Simulation summary

Compound, Space group, Case, Method, Hole mass (harmonic mean over directions) [m_e]
Sc2Ge2Te5, P-3m1, at 2 GPa, PBE, 0.455